Crystal  System  Method  Remark  Reaction threshold energy from thermochemistry at 0 K [eV]
gas-phase dissociative ionization e⁻ + GaMe3(NCMe) → GaMe2(NCMe)⁺ + CH3 + 2 e⁻  NCMe: acetonitrile  PBE0-D3(BJ)//ωB97X-D3(BJ)  not checked against measurements  7.84
the gas-phase dissociative electron attachment e⁻ + InFI2 → InI2 + F⁻  -  r2SCAN-D4//ωB97X-D3(BJ)  not checked against measurements  1.11
dissociation of an isolated GeH(OH)3 molecule into Ge(OH)3 and H⁻ upon capture of a free electron  -  CCSD(T)//ωB97X-D3(BJ)  not checked against measurements  2.88
RuF(CO)⁺ formation from gas-phase RuF2(CO) (e⁻ + RuF2(CO) → RuF(CO)⁺ + F + 2e⁻)  -  r2SCAN-D4//ωB97X-D3(BJ)  not checked against measurements; a ground state's spin is unsure  13.25